Q: What does ωB97X-D3(BJ) give for gaseous Fe(CO)3(thf)⁻ (doublet, anion of: tricarbonyl(tetrahydrofuran)iron)?
A: The zero-point energy is 3.894 eV.

Task: estimate the ωB97X-D3(BJ) result for gaseous SbH2(NEt2)⁻ (doublet, anion of: (diethylamido)dihydridoantimony) (remark: the ion is at best metastable).
Answer: zero-point energy 4.047 eV

Q: What does ωB97X-D3(BJ) give for gaseous La(SiMe3)Cl2⁻ (doublet, rearranged, anion of: dichloro(trimethylsilyl)lanthanum)?
A: The zero-point energy is 3.050 eV.

Q: What does ωB97X-D3(BJ) give for gaseous Zn(dmp)2⁺ (doublet, cation of: bis(3-dimethylaminopropyl)zinc)?
A: The zero-point energy is 9.189 eV.

Task: estimate the ωB97X-D3(BJ) result for gaseous MnEt(CO)4⁺ (doublet, cation of: tetracarbonyl(ethyl)manganese).
Answer: zero-point energy 2.696 eV

Task: estimate the ωB97X-D3(BJ) result for gaseous Pd(OH)(dmap) (name: (1-dimethylamino-2-propoxo)(hydroxo)palladium).
Answer: zero-point energy 5.117 eV

Task: estimate the ωB97X-D3(BJ) result for gaseous V(NtBu)I3⁻ (doublet, anion of: (tert-butylimido)triiodovanadium).
Answer: zero-point energy 3.521 eV

Task: estimate the ωB97X-D3(BJ) result for gaseous YEt2(OH)⁺ (doublet, rearranged, cation of: diethyl(hydroxo)yttrium).
Answer: zero-point energy 3.747 eV